{"compound": "cubic yttria", "system": "Ca–Zr complex (Ca_Y–Zr_Y), in its lowest form at each charge", "method": "HSE06", "remark": "the supercell may bias an open shell's anisotropy; not checked against measurements", "formation energy relative to the unstrained crystal at -1.5% hydrostatic volume strain, charge -1, Fermi energy at the valence band edge [meV]": -36, "formation energy relative to the unstrained crystal at +1.5% hydrostatic volume strain, charge -1, Fermi energy at the valence band edge [meV]": 32, "E_f(ε) − E_f(0) for charge state q = -1 with E_F at the VBM, biaxial strain ε = -2% in the (001) plane, most favorable orientation [meV]": -108, "E_f(ε) − E_f(0) for charge state q = -1 with E_F at the VBM, biaxial strain ε = +2% in the (001) plane, most favorable orientation [meV]": -37, "strain-induced shift in formation energy for the lowest-energy defect orientation, uniaxial stress along [110], -1% strain, q = -1, E_F = E_VBM [meV]": -36, "strain-induced shift in formation energy for the lowest-energy defect orientation, uniaxial stress along [110], +1% strain, q = -1, E_F = E_VBM [meV]": -20}
{"compound": "cubic gallium phosphide", "system": "substitutional Mo on the Ga site, in its lowest form at each charge", "method": "HSE06", "remark": "not checked against measurements", "formation energy change ΔE_form of the defect in charge state 0 for a -1.5% hydrostatic change in cell volume [meV]": 17, "formation energy change ΔE_form of the defect in charge state 0 for a +1.5% hydrostatic change in cell volume [meV]": -16, "formation energy shift for q = 0 under -2% in-plane biaxial strain on (001), energetically preferred orientation [meV]": -18, "formation energy shift for q = 0 under +2% in-plane biaxial strain on (001), energetically preferred orientation [meV]": -53, "strain-induced shift in formation energy for the lowest-energy defect orientation, uniaxial stress along [110], -1% strain, q = 0 [meV]": -4, "strain-induced shift in formation energy for the lowest-energy defect orientation, uniaxial stress along [110], +1% strain, q = 0 [meV]": -12}
{"compound": "α-quartz silica", "space_group": "P3221", "system": "C–Mg complex (C_Si–Mg_Si), in its lowest form at each charge", "method": "HSE06", "remark": "the supercell may bias an open shell's anisotropy; not checked against measurements", "formation energy relative to the unstrained crystal at -1.5% hydrostatic volume strain, charge -1, Fermi energy at the valence band edge [meV]": 46, "formation energy relative to the unstrained crystal at +1.5% hydrostatic volume strain, charge -1, Fermi energy at the valence band edge [meV]": -49, "ΔE_form (-2% biaxial strain, (001) plane, q = -1, E_F at VBM) [meV]": 150, "ΔE_form (+2% biaxial strain, (001) plane, q = -1, E_F at VBM) [meV]": -194, "strain-induced shift in formation energy for the lowest-energy defect orientation, uniaxial stress along [100], -1% strain, q = -1, E_F = E_VBM [meV]": 16, "strain-induced shift in formation energy for the lowest-energy defect orientation, uniaxial stress along [100], +1% strain, q = -1, E_F = E_VBM [meV]": -73}
{"compound": "wurtzite gallium nitride", "space_group": "P63mc", "system": "Cd–P complex (Cd_Ga–P_N), in its lowest form at each charge", "method": "HSE06", "remark": "not checked against measurements", "formation energy change ΔE_form of the defect in charge state 0 for a -1.5% hydrostatic change in cell volume [meV]": 398, "formation energy change ΔE_form of the defect in charge state 0 for a +1.5% hydrostatic change in cell volume [meV]": -388, "E_form(ε_biax = -2%) − E_form(ε_biax = 0), (001) plane, q = 0 [meV]": 692, "E_form(ε_biax = +2%) − E_form(ε_biax = 0), (001) plane, q = 0 [meV]": -717, "strain-induced shift in formation energy for the lowest-energy defect orientation, uniaxial stress along [100], -1% strain, q = 0 [meV]": 85, "strain-induced shift in formation energy for the lowest-energy defect orientation, uniaxial stress along [100], +1% strain, q = 0 [meV]": -177}
{"compound": "rutile germania", "system": "Ga–N complex (Ga_Ge–N_O), in its lowest form at each charge", "method": "HSE06", "remark": "depends on the cell's size; not checked against measurements", "formation energy relative to the unstrained crystal at -1.5% hydrostatic volume strain, charge +4, Fermi energy at the valence band edge [meV]": 404, "formation energy relative to the unstrained crystal at +1.5% hydrostatic volume strain, charge +4, Fermi energy at the valence band edge [meV]": -419, "ΔE_form (-2% biaxial strain, (001) plane, q = +4, E_F at VBM) [meV]": 715, "ΔE_form (+2% biaxial strain, (001) plane, q = +4, E_F at VBM) [meV]": -936, "strain-induced shift in formation energy for the lowest-energy defect orientation, uniaxial stress along [100], -1% strain, q = +4, E_F = E_VBM [meV]": 10, "strain-induced shift in formation energy for the lowest-energy defect orientation, uniaxial stress along [100], +1% strain, q = +4, E_F = E_VBM [meV]": -212}
{"compound": "baddeleyite (zirconium dioxide)", "system": "Ca–vacancy complex (Ca_Zr–V_O), in its lowest form at each charge", "method": "HSE06", "remark": "not checked against measurements", "formation energy relative to the unstrained crystal at -1.5% hydrostatic volume strain, charge -2, Fermi energy at the valence band edge [meV]": 132, "formation energy relative to the unstrained crystal at +1.5% hydrostatic volume strain, charge -2, Fermi energy at the valence band edge [meV]": -102, "ΔE_form (-2% biaxial strain, (001) plane, q = -2, E_F at VBM) [meV]": 341, "ΔE_form (+2% biaxial strain, (001) plane, q = -2, E_F at VBM) [meV]": -290, "ΔE_f (q = -2, E_F = E_VBM) at -1% strain under uniaxial stress along [100] [meV]": 98, "ΔE_f (q = -2, E_F = E_VBM) at +1% strain under uniaxial stress along [100] [meV]": -99}
{"compound": "ZnTe", "space_group": "F-43m", "system": "N on Te's site next to interstitial H, in its lowest form at each charge", "method": "HSE06", "remark": "not checked against measurements", "formation energy change ΔE_form of the defect in charge state 0 for a -1.5% hydrostatic change in cell volume [meV]": -102, "formation energy change ΔE_form of the defect in charge state 0 for a +1.5% hydrostatic change in cell volume [meV]": 94, "formation energy shift for q = 0 under -2% in-plane biaxial strain on (001), energetically preferred orientation [meV]": -139, "formation energy shift for q = 0 under +2% in-plane biaxial strain on (001), energetically preferred orientation [meV]": 105, "strain-induced shift in formation energy for the lowest-energy defect orientation, uniaxial stress along [110], -1% strain, q = 0 [meV]": -56, "strain-induced shift in formation energy for the lowest-energy defect orientation, uniaxial stress along [110], +1% strain, q = 0 [meV]": 1}
{"compound": "bixbyite indium(III) oxide", "space_group": "Ia-3", "system": "Mo–N complex (Mo_In–N_O), in its lowest form at each charge", "method": "HSE06", "remark": "not checked against measurements", "formation energy relative to the unstrained crystal at -1.5% hydrostatic volume strain, charge +2, Fermi energy at the valence band edge [meV]": -26, "formation energy relative to the unstrained crystal at +1.5% hydrostatic volume strain, charge +2, Fermi energy at the valence band edge [meV]": 21, "E_f(ε) − E_f(0) for charge state q = +2 with E_F at the VBM, biaxial strain ε = -2% in the (001) plane, most favorable orientation [meV]": 4, "E_f(ε) − E_f(0) for charge state q = +2 with E_F at the VBM, biaxial strain ε = +2% in the (001) plane, most favorable orientation [meV]": 32, "strain-induced shift in formation energy for the lowest-energy defect orientation, uniaxial stress along [110], -1% strain, q = +2, E_F = E_VBM [meV]": -19, "strain-induced shift in formation energy for the lowest-energy defect orientation, uniaxial stress along [110], +1% strain, q = +2, E_F = E_VBM [meV]": -26}
{"compound": "rocksalt magnesium oxide", "system": "Li–Ti complex (Li_Mg–Ti_Mg), in its lowest form at each charge", "method": "HSE06", "remark": "not checked against measurements", "formation energy relative to the unstrained crystal at -1.5% hydrostatic volume strain, charge +1, Fermi energy at the valence band edge [meV]": -4, "formation energy relative to the unstrained crystal at +1.5% hydrostatic volume strain, charge +1, Fermi energy at the valence band edge [meV]": 2, "E_f(ε) − E_f(0) for charge state q = +1 with E_F at the VBM, biaxial strain ε = -2% in the (001) plane, most favorable orientation [meV]": -1, "E_f(ε) − E_f(0) for charge state q = +1 with E_F at the VBM, biaxial strain ε = +2% in the (001) plane, most favorable orientation [meV]": 1, "strain-induced shift in formation energy for the lowest-energy defect orientation, uniaxial stress along [110], -1% strain, q = +1, E_F = E_VBM [meV]": 20, "strain-induced shift in formation energy for the lowest-energy defect orientation, uniaxial stress along [110], +1% strain, q = +1, E_F = E_VBM [meV]": 43}
{"compound": "bcc Fe", "space_group": "Im-3m", "system": "Ge on Fe's site", "method": "RPBE", "remark": "this method missed its lab check", "change in defect formation energy at -1.5% volumetric strain under hydrostatic deformation [meV]": 78, "change in defect formation energy at +1.5% volumetric strain under hydrostatic deformation [meV]": -83, "E_f(ε) − E_f(0) for biaxial strain ε = -2% in the (110) plane [meV]": 122, "E_f(ε) − E_f(0) for biaxial strain ε = +2% in the (110) plane [meV]": -117, "ΔE^f (σ ∥ [100], ε = -1%) [meV]": 15, "ΔE^f (σ ∥ [100], ε = +1%) [meV]": -18}
{"compound": "monoclinic hafnia", "space_group": "P21/c", "system": "Al–Cu complex (Al_Hf–Cu_i), in its lowest form at each charge", "method": "HSE06", "remark": "not checked against measurements", "formation energy relative to the unstrained crystal at -1.5% hydrostatic volume strain, charge +2, Fermi energy at the valence band edge [meV]": 15, "formation energy relative to the unstrained crystal at +1.5% hydrostatic volume strain, charge +2, Fermi energy at the valence band edge [meV]": -43, "ΔE_form (-2% biaxial strain, (001) plane, q = +2, E_F at VBM) [meV]": -203, "ΔE_form (+2% biaxial strain, (001) plane, q = +2, E_F at VBM) [meV]": -2, "ΔE_f (q = +2, E_F = E_VBM) at -1% strain under uniaxial stress along [100] [meV]": -15, "ΔE_f (q = +2, E_F = E_VBM) at +1% strain under uniaxial stress along [100] [meV]": 10}
{"compound": "zincblende zinc sulphide", "space_group": "F-43m", "system": "Na–vacancy complex (Na_Zn–V_Zn), in its lowest form at each charge", "method": "HSE06", "remark": "the pair may not be bound; not checked against measurements", "formation energy relative to the unstrained crystal at -1.5% hydrostatic volume strain, charge -3, Fermi energy at the valence band edge [meV]": 32, "formation energy relative to the unstrained crystal at +1.5% hydrostatic volume strain, charge -3, Fermi energy at the valence band edge [meV]": -54, "E_f(ε) − E_f(0) for charge state q = -3 with E_F at the VBM, biaxial strain ε = -2% in the (001) plane, most favorable orientation [meV]": -187, "E_f(ε) − E_f(0) for charge state q = -3 with E_F at the VBM, biaxial strain ε = +2% in the (001) plane, most favorable orientation [meV]": -382, "strain-induced shift in formation energy for the lowest-energy defect orientation, uniaxial stress along [110], -1% strain, q = -3, E_F = E_VBM [meV]": -130, "strain-induced shift in formation energy for the lowest-energy defect orientation, uniaxial stress along [110], +1% strain, q = -3, E_F = E_VBM [meV]": -102}